Computed values

At the r2SCAN meta-GGA level, Cs2KNpO4 (P2/m, no. 10) shows a magnetization M of 0.25 Bohr magnetons per atom.
According to r2SCAN+U+rVV10, AgCoI4 (I-4) has a magnetization M of 0.36 Bohr magnetons per atom.
At the r2SCAN+U level, SrCuRuO5 (C2/c, no. 15) shows a magnetization M of 0.12 Bohr magnetons per atom.
According to r2SCAN+rVV10, Hf2TiTe4 (C2/m, no. 12) has a magnetization M of 0.00 Bohr magnetons per atom.
According to r2SCAN meta-GGA, Co2RhGa4 (I4/mmm, no. 139) has a magnetization M of 0.00 Bohr magnetons per atom.
According to r2SCAN meta-GGA, Nb2MnIr5 (Amm2, no. 38) has a magnetization M of 0.00 Bohr magnetons per atom.
At the r2SCAN meta-GGA level, Li4PaHf3S8 (R-3m) shows a magnetization M of 0.00 Bohr magnetons per atom.
At the r2SCAN+rVV10 level, Cs3UPu2Se6 (C2/m, no. 12) shows a magnetization M of 1.08 Bohr magnetons per atom.
At the r2SCAN meta-GGA level, SrEu(CN2)Br2 (Cm, no. 8) shows a magnetization M of 1.00 Bohr magnetons per atom.
According to r2SCAN+U+rVV10, TlPbMnBr5 (C2/c, no. 15) has a magnetization M of 0.00 Bohr magnetons per atom.
At the r2SCAN+U level, PbV6O11 (C2/m, no. 12) shows a magnetization M of 0.56 Bohr magnetons per atom.
At the r2SCAN meta-GGA level, MgRuO4 (P21/c, no. 14) shows a magnetization M of 0.00 Bohr magnetons per atom.
According to r2SCAN meta-GGA, Cs3RbCa2F9 (P-3m1, no. 164) has a magnetization M of 0.07 Bohr magnetons per atom.
At the r2SCAN meta-GGA level, Co2Rh3Ir3 (Immm) shows a magnetization M of 0.59 Bohr magnetons per atom.
According to r2SCAN meta-GGA, ScTi2W (P4/mmm, no. 123) has a magnetization M of 0.39 Bohr magnetons per atom.
According to r2SCAN+rVV10, Ba6As2NTe (P21/c, no. 14) has a magnetization M of 0.10 Bohr magnetons per atom.
According to r2SCAN+rVV10, PuBrCl3 (Cmcm, no. 63) has a magnetization M of 0.80 Bohr magnetons per atom.
At the r2SCAN+U level, iron(III) niobate (Pna21, no. 33) shows a magnetization M of 0.00 Bohr magnetons per atom.
At the r2SCAN meta-GGA level, FrK2CoO2 (I4/mmm, no. 139) shows a magnetization M of 0.00 Bohr magnetons per atom.
According to r2SCAN+U+rVV10, In2VBr5 (Fmm2, no. 42) has a magnetization M of 0.00 Bohr magnetons per atom.
At the r2SCAN+rVV10 level, Cs3GaPu2Br9 (P-3m1, no. 164) shows a magnetization M of 0.00 Bohr magnetons per atom.
According to r2SCAN+U+rVV10, CrF5 (C2/c) has a magnetization M of 0.17 Bohr magnetons per atom.
At the r2SCAN meta-GGA level, Mn3Fe (Amm2, no. 38) shows a magnetization M of 0.00 Bohr magnetons per atom.
According to r2SCAN+U, K4TlNp3O12 (Im-3m, no. 229) has a magnetization M of 0.00 Bohr magnetons per atom.